DFT results

TiN(111), with a full layer of O in the places of the next N, and H on one O in three, C atom (bonded to O and 2 C, and to Ti of the surface) of intact adsorbed hexafluoroacetylacetone (enol), coverage 1.08 per nm²
functional: r²SCAN ΔSCF on r²SCAN+rVV10 geometries
remark: its lab check passed, but had no case like this; an idealized termination; a bond of the surface opens
carbon 1s electron binding energy below the Fermi level after calibration against a single experimental peak: 285.67 eV

gas-phase dissociation MoCpBr2 → MoBr2 + Cp
functional: ωB97M-V//ωB97X-D3(BJ)
remark: not checked against measurements
dissociation energy at 0 K: 3.85 eV